| Crystal | Symmetry | Method | Result |
|---|---|---|---|
| lithium niobate-type zinc metagermanate | - | HSE06+BSE | 589 nm refractive index with excitonic contributions included 2.074 |
| BaSrCa2Bi2O | I4mm, tetragonal | MS2 | formation energy -1.60 eV atom⁻¹ |